First-principles data

With rev-vdW-DF2, we obtain for tetragonal In4SnPb3 (space group I-42m, No. 121) (remark: doubtful: it includes the strain energy of another functional's geometry) an E_mix (ref. InSn and InPb, both I-4m2) of -5.329 meV per atom.